Simulation summary

gallium(III) nitride, Mn replacing Ga complexed with Si replacing Ga, charge 0, Cs symmetry, local vibrational mode: the 2nd highest of 8 by DFT-r2SCAN (remark: may lie within the host's longitudinal optical band) → change in harmonic wavenumber when the defect's silicon-28 atom is replaced by silicon-30 -5.6 cm^-1, isotopic shift in harmonic frequency on replacing ¹⁴N with ¹⁵N at a site 1.78 Å from the defect's Si -2.5 cm^-1